Formula; System; Functional; Remark; Result
the gas-phase ligand exchange AlH(CH3)2 + SnCl4 → AlH(CH3)Cl + Sn(CH3)Cl3; -; transition-state theory with Eckart tunneling on CCSD(T)//ωB97X-D3(BJ); "not checked against measurements; overstated, as the saddle lies below the reactants; its basis overbinds saddles with such heavy atoms, so the barrier is probably too low"; "log10 of the high-pressure-limit rate constant (cm³ molecule⁻¹ s⁻¹) at 100 °C -15.4; log10 of the high-pressure-limit rate constant (cm³ molecule⁻¹ s⁻¹) at 200 °C -15.3; log10 of the high-pressure-limit rate constant (cm³ molecule⁻¹ s⁻¹) at 300 °C -15.2; log10 of the high-pressure-limit rate constant (cm³ molecule⁻¹ s⁻¹) at 400 °C -15.0"
gas-phase protolysis Pt(CH3)(cod)I + HI → Pt(cod)I2 + CH4; cod: 1,5-cyclooctadiene; transition-state theory with Eckart tunneling on PBE0-D3(BJ)//ωB97X-D3(BJ); the same calculation in ωB97M-V missed its lab check on rates; "log10 of the high-pressure-limit rate constant (cm³ molecule⁻¹ s⁻¹) at 100 °C -19.8; log10 of the high-pressure-limit rate constant (cm³ molecule⁻¹ s⁻¹) at 200 °C -18.7; log10 of the high-pressure-limit rate constant (cm³ molecule⁻¹ s⁻¹) at 300 °C -17.9; log10 of the high-pressure-limit rate constant (cm³ molecule⁻¹ s⁻¹) at 400 °C -17.4"
gas-phase reaction between Ga(C2H5)3 and atomic Br yielding Ga(CH3CH)(C2H5)2 and HBr by abstraction; -; transition-state theory with Eckart tunneling on ωB97M-V//ωB97X-D3(BJ); "a lower saddle may exist; the pair may be trapped as a complex"; "log10 of the high-pressure-limit rate constant (cm³ molecule⁻¹ s⁻¹) at 100 °C -13.9; log10 of the high-pressure-limit rate constant (cm³ molecule⁻¹ s⁻¹) at 200 °C -13.2; log10 of the high-pressure-limit rate constant (cm³ molecule⁻¹ s⁻¹) at 300 °C -12.8; log10 of the high-pressure-limit rate constant (cm³ molecule⁻¹ s⁻¹) at 400 °C -12.4"
gas-phase reaction of Rh(hfac)(CO)2 with HI giving RhI(CO)2 and hexafluoroacetylacetone (enol form); Hhfac: hexafluoroacetylacetone (enol), hfac: hexafluoroacetylacetonate; transition-state theory with Eckart tunneling on r²SCAN-D4//ωB97X-D3(BJ); the same calculation in ωB97M-V missed its lab check on rates; "log10 of the high-pressure-limit rate constant (cm³ molecule⁻¹ s⁻¹) at 100 °C -21.9; log10 of the high-pressure-limit rate constant (cm³ molecule⁻¹ s⁻¹) at 200 °C -19.9; log10 of the high-pressure-limit rate constant (cm³ molecule⁻¹ s⁻¹) at 300 °C -18.6; log10 of the high-pressure-limit rate constant (cm³ molecule⁻¹ s⁻¹) at 400 °C -17.7"
gas-phase formation of CrH(O)2Cl and SiCl(CH3)3 from CrO2Cl2 and SiH(CH3)3 via ligand exchange; -; transition-state theory with Eckart tunneling on CCSD(T)//ωB97X-D3(BJ); "not checked against measurements; its basis overbinds saddles with such heavy atoms, so the barrier is probably too low"; "log10 of the high-pressure-limit rate constant (cm³ molecule⁻¹ s⁻¹) at 100 °C -24.0; log10 of the high-pressure-limit rate constant (cm³ molecule⁻¹ s⁻¹) at 200 °C -22.1; log10 of the high-pressure-limit rate constant (cm³ molecule⁻¹ s⁻¹) at 300 °C -20.8; log10 of the high-pressure-limit rate constant (cm³ molecule⁻¹ s⁻¹) at 400 °C -19.9"
the gas-phase oxidative addition Rh(EtCp) + HF → RhH(EtCp)F; -; transition-state theory with Eckart tunneling on PW6B95-D3(BJ)//ωB97X-D3(BJ); "the same calculation in ωB97M-V missed its lab check on rates; needs a change of spin, so may be far slower; another path, which needs no crossing of spins, may set the rate; may be far slower at low pressure"; "log10 of the high-pressure rate constant k∞ (cm³ molecule⁻¹ s⁻¹) on the singlet potential energy surface at T = 100 °C -16.3; log10 of the high-pressure rate constant k∞ (cm³ molecule⁻¹ s⁻¹) on the singlet potential energy surface at T = 200 °C -15.7; log10 of the high-pressure rate constant k∞ (cm³ molecule⁻¹ s⁻¹) on the singlet potential energy surface at T = 300 °C -15.4; log10 of the high-pressure rate constant k∞ (cm³ molecule⁻¹ s⁻¹) on the singlet potential energy surface at T = 400 °C -15.1"
homogeneous gas-phase silylation step SiH3N(CH3)2 + Si2Cl6 → SiH3SiCl3 + SiCl3N(CH3)2; -; transition-state theory with Eckart tunneling on ωB97M-V//ωB97X-D3(BJ); not checked against measurements; "log10 of the high-pressure-limit rate constant (cm³ molecule⁻¹ s⁻¹) at 100 °C -32.5; log10 of the high-pressure-limit rate constant (cm³ molecule⁻¹ s⁻¹) at 200 °C -29.1; log10 of the high-pressure-limit rate constant (cm³ molecule⁻¹ s⁻¹) at 300 °C -26.9; log10 of the high-pressure-limit rate constant (cm³ molecule⁻¹ s⁻¹) at 400 °C -25.3"
the gas-phase silylation Co(CH2CHCH2)(CO)3 + Si2Cl6 → Co(SiCl3)(CO)3 + SiCl3CH2CHCH2; -; transition-state theory with Eckart tunneling on PW6B95-D3(BJ)//ωB97X-D3(BJ); "not checked against measurements; part of the path wasn't followed, so the barrier may be higher"; "log10 of the high-pressure-limit rate constant (cm³ molecule⁻¹ s⁻¹) at 100 °C -36.6; log10 of the high-pressure-limit rate constant (cm³ molecule⁻¹ s⁻¹) at 200 °C -32.3; log10 of the high-pressure-limit rate constant (cm³ molecule⁻¹ s⁻¹) at 300 °C -29.4; log10 of the high-pressure-limit rate constant (cm³ molecule⁻¹ s⁻¹) at 400 °C -27.4"
the gas-phase protolysis Ti(CH3)Cl3 + HI → TiCl3I + CH4; -; transition-state theory with Eckart tunneling on r²SCAN-D4//ωB97X-D3(BJ); the same calculation in ωB97M-V missed its lab check on rates; "log10 of the high-pressure-limit rate constant (cm³ molecule⁻¹ s⁻¹) at 100 °C -20.5; log10 of the high-pressure-limit rate constant (cm³ molecule⁻¹ s⁻¹) at 200 °C -19.1; log10 of the high-pressure-limit rate constant (cm³ molecule⁻¹ s⁻¹) at 300 °C -18.1; log10 of the high-pressure-limit rate constant (cm³ molecule⁻¹ s⁻¹) at 400 °C -17.4"
gas-phase formation of RuHF4 and GeH3F from RuF5 and GeH4 via ligand exchange; -; transition-state theory with Eckart tunneling on r²SCAN-D4//ωB97X-D3(BJ); "not checked against measurements; overstated, as the saddle lies below the reactants"; "log10 of the high-pressure-limit rate constant (cm³ molecule⁻¹ s⁻¹) at 100 °C -9.5; log10 of the high-pressure-limit rate constant (cm³ molecule⁻¹ s⁻¹) at 200 °C -9.6; log10 of the high-pressure-limit rate constant (cm³ molecule⁻¹ s⁻¹) at 300 °C -9.9; log10 of the high-pressure-limit rate constant (cm³ molecule⁻¹ s⁻¹) at 400 °C -10.3"
reaction of SiF(NH2)3 with NH3 to form Si(NH2)4 and HF in the gas phase; -; transition-state theory with Eckart tunneling on CCSD(T)//ωB97X-D3(BJ); "the same calculation in ωB97M-V missed its lab check on rates; part of the path wasn't followed, so the barrier may be higher"; "log10 of the high-pressure-limit rate constant (cm³ molecule⁻¹ s⁻¹) at 100 °C -29.7; log10 of the high-pressure-limit rate constant (cm³ molecule⁻¹ s⁻¹) at 200 °C -26.5; log10 of the high-pressure-limit rate constant (cm³ molecule⁻¹ s⁻¹) at 300 °C -24.3; log10 of the high-pressure-limit rate constant (cm³ molecule⁻¹ s⁻¹) at 400 °C -22.8"
the gas-phase ligand exchange MoI4 + SiH(CH3)3 → MoHI3 + SiI(CH3)3; -; transition-state theory with Eckart tunneling on r²SCAN-D4//ωB97X-D3(BJ); not checked against measurements; "log10 of the high-pressure-limit rate constant (cm³ molecule⁻¹ s⁻¹) at 100 °C -26.4; log10 of the high-pressure-limit rate constant (cm³ molecule⁻¹ s⁻¹) at 200 °C -24.0; log10 of the high-pressure-limit rate constant (cm³ molecule⁻¹ s⁻¹) at 300 °C -22.3; log10 of the high-pressure-limit rate constant (cm³ molecule⁻¹ s⁻¹) at 400 °C -21.2"